Simulation summary

At the RPBE//rev-vdW-DF2 level, the reaction CH2* → CH* + H* on Al-terminated Al3Ta(110) shows an activation barrier from the adsorbed reactant of 1.09 eV.
According to r2SCAN+rVV10//rev-vdW-DF2, the dissociation of SiH3N(C(CH3)(NCH3))(CH3)* into Me-amd* and SiH3* on Ni/Si-terminated NiSi(111) (Me-amd: N,N'-dimethylacetamidinate) (remark: the same calculation in rev-vdW-DF2 missed its lab check; it probably has a faster way to split) has an activation barrier from the adsorbed reactant of 0.80 eV and an energy of the transition state relative to the gas-phase reactant of -1.93 eV.
At the optB88-vdW//rev-vdW-DF2 level, Mo(CH3)I3(a) → MoI3(a) + CH3(a) on the molybdenum (110) surface (remark: the same calculation in rev-vdW-DF2 missed its lab check; DFT didn't follow the whole path; the saddle is mainly another motion than the bond's breaking; further bonds break past the saddle) shows an activation barrier from the adsorbed reactant of 0.53 eV.
According to RPBE//rev-vdW-DF2, the reaction NH3* → NH2* + H* on Rh(111) precovered with 6.0 NH per nm² (1.01 nm² cell) has an activation barrier from the adsorbed reactant of 1.29 eV, a reverse activation barrier from the separately adsorbed products of 0.91 eV, an energy of the transition state relative to the gas-phase reactant of 1.24 eV and an energy of the transition state less that on the clean surface, both relative to the gas of 0.31 eV.